Simulation summary

Sn₃(P₂O₇)₂ (No. 14) | DFT (r2SCAN) | tin 5s occupation number per atom: 1.4 | centre of gravity of the occupied Sn 5s states with respect to the top of the valence band: -3.60 eV | tin 5p occupation number per atom: 0.9 | centre of gravity of the occupied Sn 5p states with respect to the top of the valence band: -4.44 eV | phosphorus 3p occupation number per atom: 1.1 | centre of gravity of the occupied P 3p states with respect to the top of the valence band: -6.14 eV
Ti11Co4In9 (Cmmm) | DFT (r2SCAN) | indium 5p occupation number per atom: 2.5 | occupied In 5p band centre relative to E_F: -3.19 eV
CrTiO4(SO4) (P1) | DFT (r2SCAN) | oxygen 2p occupation number per atom: 4.7 | centre of gravity of the occupied O 2p states with respect to the top of the valence band: -2.64 eV
TiV₂P (No. 63) | DFT (r2SCAN) | single-crystal elastic constant C44: 112 GPa | single-crystal elastic constant C55: 123 GPa | single-crystal elastic constant C66: 98.2 GPa
Sr₃GaN₃ (No. 176) | r2SCAN shifted to the HSE06 gap | static refractive index n(0): 2.42 | electronic dielectric constant: 5.85 | refractive index at a wavelength of 589 nm: 2.72 | long-wavelength birefringence: 0.427 | optical birefringence at 589 nm: 0.624 | direct-transition absorption onset at α = 1 × 10⁴ cm⁻¹: 1.75 eV
BaPbTeO6 (P312) | DFT (r2SCAN) | electron effective mass: 0.50 mₑ
Cr₃MoSe₈ (No. 6) | r2SCAN+rVV10 | shear modulus of elasticity: 25.0 GPa | tensile modulus: 62.3 GPa | Poisson's ratio: 0.24 | theoretical density: 6.04 g/cm³ | bulk modulus B: 32.9 GPa | elastic anisotropy index Aᵁ: 3.4
NaCrGeS₃ (No. 11) | r2SCAN+rVV10 shifted to the HSE06 gap | static refractive index n(0): 2.76 | electronic dielectric constant: 7.61 | refractive index at a wavelength of 589 nm: 3.28 | long-wavelength birefringence: 0.400 | optical birefringence at 589 nm: 0.784 | direct-transition absorption onset at α = 1 × 10⁴ cm⁻¹: 1.90 eV
CoTeS (No. 156) | r2SCAN+rVV10 | D(E_F): 0.46 per eV per atom
Tl3BiF6 (C2/m) | r2SCAN shifted to the HSE06 gap+SOC | static refractive index n(0): 1.86 | electronic dielectric constant: 3.46 | refractive index at a wavelength of 589 nm: 1.92 | long-wavelength birefringence: 0.019 | optical birefringence at 589 nm: 0.024 | Abbe number: 20
Cu₄GaGe (No. 74) | DFT (r2SCAN) | copper 3d occupation number per atom: 9.7 | occupied Cu 3d band centre relative to E_F: -3.52 eV | gallium 4s occupation number per atom: 1.2 | occupied Ga 4s band centre relative to E_F: -7.28 eV | gallium 4p occupation number per atom: 2.7 | occupied Ga 4p band centre relative to E_F: -4.20 eV
BaY₆Si₃B₆O₂₄F₂ (No. 156) | r2SCAN shifted to the HSE06 gap | static refractive index n(0): 1.75 | electronic dielectric constant: 3.05 | refractive index at a wavelength of 589 nm: 1.76 | long-wavelength birefringence: 0.022 | optical birefringence at 589 nm: 0.023 | Abbe number: 71